Computed values

compound  symmetry  case  functional  result
SrRh2Al2 (100) surface  P4/nmm, tetragonal  8.6 Å film  DFT (PBEsol)  density of states within about 0.2 eV of the Fermi level 0.520 states/eV per atom
Nb5Al  Cmmm, orthorhombic  -  HSEsol  density of states within about 0.2 eV of the Fermi level 0.718 states/eV per atom
AlB2  P6/mmm  (10-11) surface, 18.3 Å film  r2SCAN+D3(BJ)-ATM  density of states within about 0.2 eV of the Fermi level 0.089 states/eV per atom
Pt2ZnGa2  P4/mbm  -  HSE06 hybrid DFT  density of states within about 0.2 eV of the Fermi level 0.154 states/eV per atom
MgAgSn  F-43m  (110) surface, 13.7 Å film  r2SCAN meta-GGA  density of states within about 0.2 eV of the Fermi level 0.477 states/eV per atom
Pd3AuCu (001) surface  C2/c, monoclinic  6.7 Å film  r2SCAN meta-GGA  density of states within about 0.2 eV of the Fermi level 1.165 states/eV per atom
RuRhCoAl (11-20) surface  P3m1, trigonal  8.2 Å film  r2SCAN meta-GGA  density of states within about 0.2 eV of the Fermi level 0.732 states/eV per atom; spin polarisation near the Fermi level -25.34 %; largest spin moment on one atom 2.250 μB
Ti2Ir3Sn2 (11-20) surface  R3m, rhombohedral  6.6 Å film  optB88-vdW  density of states within about 0.2 eV of the Fermi level 0.572 states/eV per atom
MgLaSc2Pd4 (11-20) surface  R-3m, rhombohedral  4.6 Å film  r2SCAN+D3(BJ)-ATM  density of states within about 0.2 eV of the Fermi level 0.715 states/eV per atom
TaMoN2 (11-20) surface  P-6m2, hexagonal  5.7 Å film  BEEF-vdW  density of states within about 0.2 eV of the Fermi level 0.472 states/eV per atom
LaNiAu2 (110) surface  Cmcm, orthorhombic  11.5 Å film  rev-vdW-DF2  density of states within about 0.2 eV of the Fermi level 0.569 states/eV per atom
Cd4S3Se (010) surface  C2/m, monoclinic  5.8 Å film  DFT-LDA  density of states within about 0.2 eV of the Fermi level 0.413 states/eV per atom